## Cd2ZnSe2S [#44]
HSE06 results
magnetic moment: 0.0 μB/atom

## Ca8Ni [#225]
r2SCAN results
remark: the magnetic order is undecided
magnetic moment: 0.0 μB/atom

## magnesium metaborate [#15]
LDA results
magnetic moment: 0.0 μB/atom

## K2MnTe2 [#72]
r2SCAN results
magnetic moment: 0.0 μB/atom

## SnBi [#119]
r2SCAN+rVV10 results
magnetic moment: 0.0 μB/atom

## TmIn(BO3)2 [#148]
HSE06 results
remark: 4f moments left out
magnetic moment: 0.0 μB/atom

## LaPd6Sn4 [#187]
r2SCAN results
magnetic moment: 0.0 μB/atom

## Ta4AlC3 MAX phase
r2SCAN results
magnetic moment: 0.0 μB/atom

## strontium hydroxide iodide [#62]
r2SCAN results
magnetic moment: 0.0 μB/atom

## orthorhombic Ba2SiO4 [Pnma]
r2SCAN0 results
magnetic moment: 0.0 μB/atom

## Tc2Ge [I4/mmm]
r2SCAN results
magnetic moment: 0.0 μB/atom

## Er3CuAl3Si2 [P-62m]
r2SCAN results
remark: 4f moments left out
magnetic moment: 0.0 μB/atom

## K2MgTe2 [#72]
r2SCAN+rVV10 results
magnetic moment: 0.0 μB/atom

## Mn17Fe12 [#217]
r2SCAN results
magnetic moment: 0.2 μB/atom

## W3Co3N [Fd-3m]
r2SCAN results
magnetic moment: 0.8 μB/atom

## Cu2S3 [#43]
r2SCAN+rVV10 results
magnetic moment: 0.0 μB/atom

## SbO(AsO4) [#19]
HSEsol results
magnetic moment: 0.0 μB/atom

## Tb2MnSe4 [#227]
r2SCAN results
remark: 4f moments left out
magnetic moment: 0.0 μB/atom

## NaCu4As2 [#166]
r2SCAN+rVV10 results
magnetic moment: 0.0 μB/atom

## CsY(SeO3)2 [Pa-3]
r2SCAN results
magnetic moment: 0.0 μB/atom

## ZnSnN2 [P3m1]
HSE06 results
magnetic moment: 0.0 μB/atom

## Ac3Fe2O9 [#164]
r2SCAN+U results
magnetic moment: 0.5 μB/atom

## Zr2CoNi [#225]
r2SCAN results
magnetic moment: 0.0 μB/atom

## Mg2MnF6 [#162]
r2SCAN results
magnetic moment: 0.0 μB/atom